Calculated properties

* rhombohedral molybdenum diboride, vanadium at the Mo position, 1 in 8: optB88-vdW (remark: doubtful: it includes the strain energy of another functional's geometry) substitution energy -0.64 eV
* Ti5Si3 (pentatitanium trisilicide) (P63/mcm), Sb at the Si position (Sb_{Si}), 1 in 18: DFT (r2SCAN) substitution energy 0.90 eV
* BaBi3Pt (P1), La at the Ba position (La_{Ba}), 1 in 6: r²SCAN+SOC (remark: doubtful: it includes the strain energy of another functional's geometry) substitution energy 0.21 eV
* TiAu8 (I4/mmm), Pt substituting for Au (next to 11 Au and 1 Ti), 1 in 24: hybrid DFT (HSE06) substitution energy -0.42 eV
* C6Ta5W (C2/m), Si at the C position (Si_{C}) (next to 4 Ta and 2 W), 1 in 18: MACE-MPA-0 (machine-learned potential) substitution energy 2.00 eV
* CuNiRu2 (P4/mmm), Mn at the Cu position (Mn_{Cu}), 1 in 9: WC (remark: doubtful: it includes the strain energy of another functional's geometry) substitution energy -0.71 eV
* Ta5Si3 (pentatantalum trisilicide) (Fmmm), Ag at the Ta position (Ag_{Ta}) (11-fold site), 1 in 20: DFT (PBEsol) substitution energy 2.53 eV
* GeSe2 (germanium(IV) selenide) (I-42d), W at the Ge position (W_{Ge}), 1 in 10: MACE-MPA-0 (machine-learned potential) substitution energy 0.57 eV
* L12 Pd3Ti (Pm-3m), Fe at the Ti position (Fe_{Ti}), 1 in 8: DFT (PBEsol) (remark: doubtful) substitution energy 2.01 eV
* Al3GaIn4P8 (Cm), Tl at the Al position (Tl_{Al}) (site 2 of 2), 1 in 6: SevenNet-l3i5 (machine-learned potential) substitution energy 1.74 eV
* Ga2InSb3 (P3m1), Si at the Sb position (Si_{Sb}) (site 3 of 6), 1 in 18: DFT (r2SCAN) substitution energy 0.94 eV
* Cs3LaI6 (P42/m), Y substituting for La, 1 in 4: DFT (LDA) (remark: doubtful: it includes the strain energy of another functional's geometry) substitution energy 0.16 eV
* monoclinic ZrO2 (P21/c), Sb substituting for Zr, 1 in 16: DFT (PBEsol) substitution energy 7.43 eV
* CoO14S2Te2Y2 (P-1), Hf at the Y position (Hf_{Y}), 1 in 4: hybrid DFT (HSE06) (remark: doubtful: it includes the strain energy of another functional's geometry) substitution energy 2.52 eV
* cubic Laves phase Co2Ti, Rh at the Ti position (Rh_{Ti}), 1 in 8: r²SCAN+SOC substitution energy 0.36 eV
* PtPd4Ni4 (I4/mmm), Co substituting for Ni, 1 in 12: r²SCAN+rVV10 substitution energy -0.13 eV
* pyrite-type lead(IV) oxide (Pa-3), Ga at the Pb position (Ga_{Pb}), 1 in 8: N12 substitution energy -0.41 eV
* MgP2Pt7Sb2 (C2/m), Bi at the Sb position (Bi_{Sb}), 1 in 8: hybrid DFT (HSE06) substitution energy 0.29 eV
* pyrite-type magnesium dioxide, Al at the Mg position (Al_{Mg}), 1 in 16: r²SCAN+D3(BJ)-ATM substitution energy 1.37 eV
* Au2Nb (P6/mmm), Li at the Nb position (Li_{Nb}), 1 in 9: MACE-MPA-0 (machine-learned potential) substitution energy 0.04 eV
* Li2CuAs (P-3m1), Zn substituting for Li, 1 in 36: DFT (LDA) (remark: doubtful: it includes the strain energy of another functional's geometry) substitution energy 1.71 eV
* CuIn4Ir (Fmmm), Ag at the Cu position (Ag_{Cu}), 1 in 4: DFT (LDA) (remark: doubtful: it includes the strain energy of another functional's geometry) substitution energy -0.07 eV
* N4NbTa2V (P-6m2), Fe at the vanadium position (Fe_{V}), 1 in 4: hybrid DFT (HSE06) (remark: doubtful: the cell isn't fully relaxed) substitution energy 2.84 eV
* TiAl3-type InPd3, Ti at the In position (Ti_{In}), 1 in 8: DFT (r2SCAN) substitution energy -0.33 eV